Computed values

| Compound | System | Functional | Remark | ¹H Fermi contact hyperfine coupling [MHz] | ¹H hyperfine coupling tensor principal component (smallest in magnitude) [MHz] | ¹H hyperfine coupling tensor principal component (intermediate in magnitude) [MHz] | Largest-magnitude eigenvalue of the ¹H hyperfine matrix [MHz] |
|---|---|---|---|---|---|---|---|
| a-InGaZnO4 (low density, 4.75 g/cc) | H atom (neighbours Zn at 1.77 Å (which has 3 O), In at 1.88 Å (4 O); nearest O at 2.80 and 2.83 Å) at an O vacancy holding one H (charge 0; as H on metal; the missing O was bonded to 1 In, 1 Ga and 1 Zn; nearest metals In at 1.7 Å, Zn at 2.2 Å, Zn at 3.2 Å, In at 3.4 Å and Ga at 3.4 Å) | r²SCAN | not checked against measurements; a learned potential made the glass; this form is never the stable one in HSE06 | 25.8 | 24.1 | 24.7 | 28.4 |